Calculated properties

Crystal & Space group & Case & Functional & Remark & Result \\
\hline
Al4As3Sb & I-42m & S substituting for As (site 1 of 2), 1 in 15 & LDA & doubtful: it includes the strain energy of another functional's geometry & substitution energy 0.0 eV \\
(110)-oriented tetragonal HgZnTe2 surface & I-42d & film 13.4 angstroms in thickness & r2SCAN & - & EA 4.0 eV \\
Sr4Zn & I4/mmm & neutral Zn interstitial, 25-atom cell & HSE06 & - & density of states within about 0.4 eV of the Fermi energy 0.880 states/eV per atom \\
(10-11)-oriented rhombohedral Cu2Sb3 surface & R-3c & film 8.4 angstroms in thickness & r2SCAN & - & work function φ 4.6 eV \\
trigonal Cu2TiF6 & P-31m & - & HSE06 & - & volume per atom 12 Å³/atom \\
rhombohedral Al2B5N5As2 & R3m & - & mBEEF & - & density of states within about 0.4 eV of the Fermi energy 0.088 states/eV per atom \\
PbF3 & Fm-3m & (001) surface, 9.0 Å film & r2SCAN+rVV10+SOC & - & EA 5.4 eV \\
monoclinic In3Al5PAs7 & Cm & Zn at the Al position (ZnAl) (site 2 of 5), 1/15 substitution & HSE06 & - & calculated maximum gap around the Fermi energy 1.394 eV; calculated occupied-unoccupied gap 0.000 eV \\